Computed values

PBEsol run on pristine Ru(0001), band of the antisymmetric W-F stretch of F bonded to Ru and W (the lower in wavenumber of 2 such; one mode per cell) at the reacting site after the step WF6 → WF5* + F*, simulation cell of 1.0 nm² (remark: the product may have lower forms) finished: mean length of the stretching bonds = 2.019 Å
r2SCAN+rVV10 run on α-cristobalite SiO2(101) with 4.9 single silanols per nm², band of the C-H stretch of CH bonded to two C and Ru (5 modes per cell) at the reacting site before the step O-Ru(C5H5)* + H2O → O-Ru(OH)* + CpH (earlier: RuCp2 binds at O-H and loses Cp as CpH), 1.6 nm² cell finished: mean length of the stretching bonds = 1.081 Å, Cartesian force constant between the bond's two atoms (along the bond) = 33.7 eV/Å²
rev-vdW-DF2 run on saturated AlN(10-10) with one Al–NH2 bond per topmost Al and one N–H bond per topmost N, band of the N-H stretch of weakly hydrogen-bonded NH bonded to three Al (one mode per cell) at the reacting site before the step N-H* + N-Hf(NH2)3* → (N)2Hf(NH2)2* + NH3 (earlier: HfCl4 binds at N-H and loses Cl as HCl, then NH3 replaces the grafted group's Cl with NH2, releasing HCl (three times)), simulation cell of 0.9 nm² finished: mean length of the stretching bonds = 1.035 Å
rev-vdW-DF2 run on pristine W(110), band of the C-O stretch of CO bonded to Mo (the 3rd highest in wavenumber of 3 such; one mode per cell) at the reacting site after the step Mo(CO)6 → Mo(CO)5* + CO*, simulation cell of 1.1 nm² (remark: the product may have lower forms) finished: mean length of the stretching bonds = 1.158 Å
rev-vdW-DF2 run on hydroxylated m-HfO2(-111) surface (OH coverage: 2.3 nm⁻² terminal, 2.3 nm⁻² bridging), band of the symmetric C-H stretch of CH3 bonded to Al (one mode per cell) at the reacting site after the step O-H* + AlMe3 → O-AlMe2* + CH4, simulation cell of 1.3 nm² (remark: the product may have lower forms) finished: mean length of the stretching bonds = 1.105 Å
PBEsol run on amorphous InGaZnO4 with 6.9 OH per nm², band of the O-H stretch of weakly hydrogen-bonded OH bonded to Ga (one mode per cell) at the reacting site before the step O-H* + AlMe3 → O-AlMe2* + CH4, 1.2 nm² cell (remark: one small patch, and a learned potential made the glass) finished: mean length of the stretching bonds = 0.985 Å
r2SCAN+rVV10 run on bare hexagonal La2O3(0001), band of the C-H stretch of CH3 bonded to N (the 2nd highest in wavenumber of 3 such; one mode per cell) at the reacting site after the step SiMe3(NMe2) → SiMe3* + NMe2*, simulation cell of 1.2 nm² (remark: the product may have lower forms) finished: mean length of the stretching bonds = 1.109 Å, Cartesian force constant between the bond's two atoms (along the bond) = 25.0 eV/Å²
r2SCAN+rVV10 run on pristine Mo(110), band of the symmetric Mo-F stretch of F bonded to three Mo (one mode per cell) at the reacting site before the step F* + BF2* → BF3 (earlier: BF3 dissociates at its bond to F), simulation cell of 1.1 nm² finished: mean length of the stretching bonds = 2.176 Å, Cartesian force constant between the bond's two atoms (along the bond) = 6.0 eV/Å²
r2SCAN+rVV10 run on H-saturated Si(100)-2×1 (two H per dimer, one on each Si), band of the symmetric C-H stretch of CH2 bonded to two C (one mode per cell) at the reacting site after the step Si-H* + Ru(EtCp)(dmpd) → Si-Ru(EtCp)* + Hdmpd (dmpd = 2,4-dimethylpentadienyl), simulation cell of 1.2 nm² (remark: the product may have lower forms) finished: mean length of the stretching bonds = 1.100 Å, Cartesian force constant between the bond's two atoms (along the bond) = 28.0 eV/Å²
PBEsol run on bare wurtzite-type ZnO(10-10), band of the Zn-O stretch of O bonded to Hf and three Zn (mixed with the motion of the slab's own bonds; one mode per cell) at the reacting site after the step HfCl4 → HfCl3* + Cl*, simulation cell of 1.3 nm² (remark: the product may have lower forms) finished: mean length of the stretching bonds = 2.085 Å
r2SCAN+rVV10 run on bare Ge(100), with buckled dimers (p(2×2)), band of the C-C stretch of CH3 bonded to C (mixed with the N-C stretch of CH3 bonded to N; the 2nd highest in wavenumber of 3 such; 2 modes per cell) at the reacting site after the step Hf(NEtMe)4 → Hf(NEtMe)3* + NEtMe*, 1.3 nm² cell (remark: the product may have lower forms) finished: mean length of the stretching bonds = 1.521 Å, Cartesian force constant between the bond's two atoms (along the bond) = 18.4 eV/Å², share of the named motion in the band = 43 %
r2SCAN+rVV10 run on TiN(111) surface with a complete O layer in place of the next N layer and H on a third of the O atoms, band of the antisymmetric Si-C stretch of CH3 bonded to Si (mixed with the rock of CH3 bonded to Si; 2 modes per cell) at the reacting site after the step O-H* + SiMe3(NMe2) → O-SiMe3* + HNMe2, simulation cell of 0.9 nm² (remark: an idealized termination; the product may have lower forms) finished: mean length of the stretching bonds = 1.861 Å, Cartesian force constant between the bond's two atoms (along the bond) = 14.9 eV/Å², share of the named motion in the band = 54 %
PBEsol run on β-Si3N4(0001) covered with NH2 (6.0 nm⁻²) and NH (6.0 nm⁻²), band of the antisymmetric C-H stretch of CH3 bonded to C (2 modes per cell) at the reacting site after the step N-Hf(NH2)(NEtMe)2* + NH3 → N-Hf(NH2)2(NEtMe)* + HNEtMe (earlier: Hf(NEtMe)4 binds at N-H and loses NEtMe as HNEtMe, then NH3 replaces the grafted group's NEtMe with NH2, releasing HNEtMe), simulation cell of 1.5 nm² (remark: the product may have lower forms) finished: mean length of the stretching bonds = 1.104 Å
PBEsol run on pristine Cu(100), band of the C-H stretch of CH3 bonded to N (2 modes per cell) at the reacting site after the step SiMe3(NMe2) → SiMe3* + NMe2*, simulation cell of 1.0 nm² (remark: the product may have lower forms) finished: mean length of the stretching bonds = 1.112 Å
PBEsol run on pristine Co(0001), band of the symmetric Co-Cl stretch of Cl bonded to three Co (mixed with the motion of the slab's own bonds; one mode per cell) at the reacting site after the step MoO2Cl2 → MoO2Cl* + Cl*, simulation cell of 0.8 nm² (remark: the product may have lower forms) finished: mean length of the stretching bonds = 2.285 Å